[RPBE//r2SCAN+rVV10] amorphous Al2O3 with 5.4 S-for-O substitutions per nm² on its originally clean surface, reaction O(surface) + 1/2 S2(g) → S(surface) + 1/2 O2(g), 1.11 nm^2 surface supercell (remark: not checked against measurements; a rebuilt layer, which a real surface needn't reach; one patch of a glass that a learned potential made): mean reaction energy between zero coverage and this coverage = 2.10 eV
[PBEsol ΔSCF on HSE06 geometries] orthorhombic Hf0.5Zr0.5O2(100)/amorphous SiO2 stack, Hf atom (bonded to 5 O at 1.99 to 2.46 Å and 2 F at 2.16 to 2.26 Å; bonded to the added F; 0.7 Å into the orthorhombic Hf0.5Zr0.5O2 from the interface) at an O vacancy with added 2 F (charge 0; 0.7 Å into the orthorhombic Hf0.5Zr0.5O2 from the interface) in a stack (remark: atoms' shifts narrowly missed their lab check; one small model of the interface; the alloy is an ordered stand-in; the frozen core made Hf's shifts 21% too large in test molecules): Hf 4f chemical shift relative to the same atom in the absence of the defect = 0.64 eV, Hf 4f initial-state shift referenced to the same atom without the defect = 0.61 eV, final-state (screening) contribution to the Hf 4f binding energy shift relative to the same atom in the defect-free structure = 0.03 eV
[TASK] Si vacancy containing 3 extra H near the interface of an amorphous SiO2 film on amorphous InGaZnO4, a-SiO2 side of interface 1, d = 1.8 Å (remark: one site in one model; includes a wider rearrangement of the stack; the same calculation in HSE06 missed its lab check): E(+3/+1) − E_V, with E_V of amorphous InGaZnO4 = 0.57 eV
[HISS] Ge vacancy near the interface of HfO2/SiO2 on Si0.75Ge0.25(001) pseudomorphically strained to Si, Si0.75Ge0.25 side of interface 4 (lower (001) face, against SiO2), 3.1 Å deep, coordinated by 2 Ge + 2 Si (remark: one site in one model; not converged with the cell's size; the same calculation in HSE06 missed its lab check): defect effective U parameter centered on charge state +1 = 0.55 eV, defect effective U parameter centered on charge state 0 = 0.18 eV, defect effective U parameter centered on charge state -1 = 0.51 eV
[DD-r2SCAN] rutile TiO2 in P42/mnm, F incorporated on the O sublattice, total magnetic moment 0 μB for q = +1 and 1 μB for q = 0 (remark: depends on the cell's size; such values missed their lab check): relaxation energy in charge state +1, from the equilibrium geometry of charge state 0 = 0.97 eV, Huang–Rhys factor S for relaxation in charge state +1 from the geometry of charge state 0 = 23, ħω_eff, charge state q = +1, along the +1/0 configuration coordinate = 36 meV, ħω_eff, charge state q = 0, along the +1/0 configuration coordinate = 32 meV
[PBEsol] polar o-HfO2 with 12.5% of the cations replaced by Sc and 3.12% of the O sites left vacant as compensation, lattice-matched to the polar phase's (111) plane under +2% biaxial strain, own minimum-energy orientation, cation disorder from a single Hf28Sc4O62 SQS (remark: not checked against measurements): shortest pseudocubic lattice parameter = 5.058 angstrom, middle pseudocubic lattice parameter = 5.092 angstrom, largest of the three pseudocubic cell lengths = 5.241 angstrom
[rev-vdW-DF2//r2SCAN+rVV10] α-cristobalite SiO2(101) with 4.9 single silanols per nm², etch step (*O)TiF3 + H2O(g) → *OH + TiF3(OH)(g) (H2O breaking the last Ti-O back bond; once the site has reacted with 2 HF; Ti in place of the reacting Si atom; the site also has a dative bond to *OH), 1.63 nm² cell (remark: not checked against measurements): ΔE_ads prior to reaction (< 0 when bound) = -0.54 eV, reaction energy ΔE_r (free reactants → free products) = 0.62 eV, energy of reaction for the most favourable site examined, with reactants and products at infinite separation = 0.54 eV, E(adsorbed products) − E(separated reactants) = -0.35 eV, desorption energy of the gas-phase product = 0.97 eV
[HSE06 (partly with r2SCAN force constants) + T-matrix and Boltzmann transport] 4H-SiC in P63mc, La on C's site, 4H polytype, hexagonal (h) C site, charge +3, La relaxed off the site, no free-carrier scattering, 1e20 defects/cm³, averaged over directions (remark: the same calculation in r2SCAN missed its lab check on dopants that give free carriers; from a small supercell, whose images affect the defect strongly): lattice thermal conductivity at 300 K with defect scattering from the mass difference only = 154 W/(m·K)
[LAK on r2SCAN geometries] amorphous In-Ga-Zn oxide (In:Ga:Zn = 3:2:1), Zn atom (with a share of the trapped electrons; neighbours O at 1.97, 1.99 and 2.21 Å; nearest metal Ga at 2.34 Å; 2.04 Å from the defect) at an O vacancy (charge 0; the missing O was bonded to 1 In, 1 Ga and 2 Zn; nearest metals Ga at 1.7 Å, Zn at 2.0 Å, In at 2.4 Å, Zn at 2.5 Å and Ga at 3.2 Å) (remark: such values missed their lab check; a learned potential made the glass): nuclear quadrupole coupling constant C_Q of ⁶⁷Zn = 27.9 MHz, electric-field-gradient (EFG) asymmetry η = 0.56
[PBEsol on r2SCAN+rVV10 geometries] a free-standing (-111) film of 5 cation layers cut from monoclinic (P21/c) Hf0.5Zr0.5O2, Hf and Zr in alternate planes, at -3% biaxial strain, bare (remark: not checked against measurements): size of the vacuum-level shift from one face to the other = 0.11 eV
[ωB97M-V//ωB97X-D3(BJ) (ωB97X-V for some structures)] gas-phase ligand exchange between MoO(CH3)2Cl2 and Al(CH3)3 to form MoO(CH3)3Cl and Al(CH3)2Cl (remark: not checked against measurements): activation enthalpy at 298 K relative to the separated reactants on the singlet surface = -28.7 kJ/mol
[r2SCAN] Ti5Si3 in P63/mcm, F trapped at a vacancy of Si, F uptake from HF with H2 evolution, at a site bordered by 3 Ti, counting the cost of creating the vacancy by moving one Si to its elemental phase (remark: not checked against measurements): E_sol (no ZPE) = 2.50 eV, heat of solution with zero-point correction = 2.43 eV
[PBEsol ΔSCF on r2SCAN+rVV10 geometries] hydroxylated m-HfO2(-111) with 2.3 terminal OH, 2.3 bridging OH and 2.3 H2O per nm², Hf atom (bonded to 4 N, and to O of the surface) of intact adsorbed Hf(NMe2)4, at a coverage of 0.76/nm² (remark: its lab check passed, but had no case like this; at best metastable, as a reacted form is lower; a bond of the surface opens; less sure for a transition metal in a compound): Hf 4f7/2 relative binding energy (substrate line set to zero) = -0.62 eV
[transition-state theory with Eckart tunneling on r2SCAN-D4//ωB97X-D3(BJ)] gas-phase oxidative addition of HF to Ni(CO)3 to form NiHF(CO)3 (remark: the same calculation in ωB97M-V missed its lab check on rates; may be far slower at low pressure): log10 rate constant (cm3 molecule-1 s-1, 100 °C, high-P limit) = -31.4, log10 rate constant (cm3 molecule-1 s-1, 200 °C, high-P limit) = -27.3, log10 rate constant (cm3 molecule-1 s-1, 300 °C, high-P limit) = -24.7, log10 rate constant (cm3 molecule-1 s-1, 400 °C, high-P limit) = -22.8
[DD-PBE0 on HSE06 geometries] monoclinic Ga2O3, Mg incorporated on the Ga sublattice next to Zn incorporated on the Ga sublattice, charge -1, spin 1/2, on the Ga site with 4 O at a mean 1.84 Å and the Ga site with 6 O at a mean 2.00 Å, about C1 symmetry, nucleus: Ga with 4 O at 1.83 to 1.87 Å, 3.36 Å from the atom with the most spin (remark: the isotropic part lacks core polarization): Fermi contact term for ⁶⁹Ga = -13.8 MHz, Ga-69 dipolar hyperfine constant A_dip (A∥ = A_iso + 2A_dip) = 0.45 MHz
[PBE0-D3(BJ)//ωB97X-D3(BJ)] gaseous Co(NH2)(cod), name: amido(1,5-cyclooctadiene)cobalt (remark: not checked against measurements): IP_vert = 6.60 eV, adiabatic ionization potential = 5.90 eV, AEA = 0.41 eV, E(neutral) − E(anion) at the anion's equilibrium geometry = 0.55 eV
[PW6B95-D3(BJ)//ωB97X-D3(BJ)] gas-phase ligand exchange TaCp(CO)4 + AlCl3 → TaCl(CO)4 + AlCpCl2 (remark: not checked against measurements): 298 K enthalpy of the transition structure for elementary step 1 of 2 on the singlet PES relative to infinitely separated reactants = 55.8 kJ/mol
[PBEsol on r2SCAN geometries] Mo2C in Pbcn, Mg diffusion by exchange with a vacancy, on the Mo site, paired with a V_Mo, axes a < c < b (remark: the same calculation in r2SCAN missed its lab check): E_a for diffusion at constant c_v = 2.75 eV
[ωB97M-V/SMD//B3LYP-D4] the first transition state in the aqueous cleavage of the Si-O bond of SiF3-OTi(OH)3 (a cluster model of a silicate of Ti) by water, 3 further explicit waters, in pure water, associative path; at this point: Si-O forms and H transfer: Wiberg bond index of the Si–O bond to the leaving group = 0.79, IAO charge on the central Si atom = 2.01 e, IAO charge on the leaving O = -0.96 e, Wiberg bond order of the Si–O bond being formed = 0.41
[r2SCAN] amorphous Ga-Zn oxide (Ga:Zn = 5:1), O atom (bonded to 3 Ga; 3.23 Å from the defect) at interstitial H (charge +1; as a hydroxyl; nearest metals Ga at 2.4 Å, Ga at 2.4 Å, Ga at 2.4 Å, Ga at 2.5 Å and Ga at 2.9 Å) (remark: such values missed their lab check; a learned potential made the glass): ¹⁷O quadrupole coupling C_Q (eQV_zz/h) = 5.74 MHz, electric-field-gradient (EFG) asymmetry η = 0.13
[r2SCAN-D4/SMD//B3LYP-D4] rupture of the Si–N linkage upon OH⁻ attack on SiF3–N(SiH3)2 (a molecular model of silicon nitride) in aqueous media, no added explicit waters, c(etchant) = 1 mol dm⁻³, via an associative pathway (remark: this method missed its lab check; with so few waters the barrier may be far off; ωB97M-V's Si-N barriers are far below those from measured etch rates): Δ‡G at 25 °C (greatest increase from the reactants or any preceding local minimum) = 86.9 kJ/mol, log10 of the Eyring rate constant per bond (s⁻¹) at 25 °C and 1 M etchant = -2.4
[LAK ΔSCF on r2SCAN geometries] a-InZnO (In:Zn = 1:2), Zn atom (neighbours O at 1.92, 1.98 and 2.00 Å; H at 1.60 Å; nearest metal Zn at 2.69 Å; 1.6 Å from the defect) at an O vacancy holding one H (charge -1; as H on metal; the missing O was bonded to 1 In and 3 Zn; nearest metals Zn at 1.9 Å, Zn at 2.1 Å, In at 2.3 Å, Zn at 2.4 Å and Zn at 2.8 Å) (remark: not checked against measurements; a learned potential made the glass; it may ionize in a larger cell; metals trap two of the electrons, and in HSE06 such forms are almost never as stable as charge +1; without the cell's charged background, about 0.2 eV higher per unit of positive charge): core-electron binding energy shift ΔCEBE of Zn 2p from the Zn mean in the defect-free film = 0.18 eV
[r2SCAN-D4/SMD//B3LYP-D4] aqueous SnF3-OSn(OH)3 + OH⁻ reaction (Sn–O cleavage, SnO2 cluster model), hydrolytic pathway, 1 M etchant, 3 added explicit waters (remark: this method missed its lab check; includes the metal's uptake of water; the metal may hold too few waters; forms with a further bridge, which can be much lower, were left out): ΔG(separated reactants → reactant complex) at 25 °C = -255.7 kJ/mol, Gibbs energy of activation Δ‡G from separated reactants (tin–oxygen bond cleavage, T = 25 °C) = -182.6 kJ/mol, relative Gibbs energy of the post-reaction complex (25 °C, separated reactants as zero) = -214.2 kJ/mol
[HSE06//r2SCAN+rVV10] fluorinated hexagonal La2O3(0001) with F in a reconstructed form, loaded with 6.7 HF molecules per nm², removal of one surface atom as H2O(g), 1.20 nm^2 surface supercell (remark: not checked against measurements; a rebuilt layer, which a real surface needn't reach; an upper bound): lowest-energy removal cost among the sites examined, any ligands taken off the surface = 0.77 eV
[r2SCAN] Ta2N in P-31m, Ar trapped at a vacancy of N, Ar in an N vacancy, lowest of the inequivalent sites, 4 Ta and 2 N around it, host Ta shifted away from the ideal lattice sites: energy quantum of the softest of the three localised argon vibrations with the host held fixed = 24 meV, Ar vibrational energy ħω (middle of three modes, frozen host lattice) = 26 meV, vibrational quantum hν of Ar in a rigid host (stiffest of three modes) = 52 meV
[r2SCAN+rVV10] initially clean m-ZrO2(001) after O → 2 F exchange at 5.6 O/nm² (rearranged structure), 1.07 nm^2 surface supercell (remark: from a provisional projection): mean F-Zr ICOHP for added fluorine bonded to 2 Zr = -3.81 eV, average F–Zr ICOBI of added F atoms coordinated to 2 Zr = 0.41
[LC-ωPBE-D3(BJ)/SMD//B3LYP-D4] Si–Si bond scission in SiH3-SiH3 (Si cluster model) by aqueous OH⁻, explicit solvation by 6 further H2O, 1 mol dm⁻³ etchant, by an associative mechanism (remark: this method missed its lab check): ΔG(separated reactants → reactant complex) at 25 °C = 24.3 kJ/mol, Gibbs energy of activation for TS1 measured from the separated reactants (Si-O formation and H transfer, 25 °C) = 49.7 kJ/mol, Gibbs free energy at 25 °C of adduct intermediate Int1 referenced to the infinitely separated reactants = 44.7 kJ/mol, Gibbs free energy of TS2 (Si–Si bond cleavage) relative to the separated reactants at 25 °C = 58.7 kJ/mol, relative Gibbs energy ΔG of INT2 (bond cleaved, incoming group bound to the central atom, 25 °C, separated reactants as zero) = 46.8 kJ/mol, relative Gibbs energy of the third transition state (hydrogen transfer, 25 °C, separated reactants = 0) = 44.0 kJ/mol
[binary-encounter-Bethe (BEB) theory on G0W0 levels//ωB97X-D3(BJ)] gaseous Hdmpd, name: 2,4-dimethyl-1,3-pentadiene (remark: this method missed its lab check): maximum total ionisation cross section by electron impact = 19.2 Å²
[ωB97X-D3(BJ)] gaseous Se(OiPr)2⁺, doublet, cation of: diisopropoxoselenium: net atomic charge of selenium in the Hirshfeld scheme = 0.64 e, Hirshfeld charge on each isopropoxo ligand = 0.18 e, Hirshfeld N_α − N_β for the Se atom = 0.63, lowest Hirshfeld spin population on one isopropoxo ligand = 0.17, highest Hirshfeld spin population on one isopropoxo ligand = 0.19
[ωB97M-V/SMD//B3LYP-D4 with 12 explicit outer waters] aqueous [Au(C2H6NO)(H2O)2]²⁺, square planar, singlet, ligand bound by 1 alcohol O and 1 amine N; ligand, in any protonation state: ethanolamine: total IAO charge of the explicit outer hydration shell = 0.55 e
[B3LYP-D4/C-PCM] fifth transition state in the aqueous cleavage of the Ge-O bond of Ge(OH)3-OSiH3 (a cluster model of SiGe's oxide) by oxalic acid, 3 further explicit waters, etchant at 1 mol/L, associative path; at this point: H transfer: Ge–O distance to the leaving group = 1.937 angstrom, magnitude of the imaginary wavenumber = 484 1/cm
[HISS] amorphous indium gallium oxide (1:2 In:Ga) with one O replaced by F (remark: a learned potential made the glass; not checked against measurements; a lower hop is often missed; one hop doesn't show how mobile it is; the sites that gave a value needn't be typical): standard deviation across sites of the lowest single-hop activation energy of F, charge +1 = 0.81 eV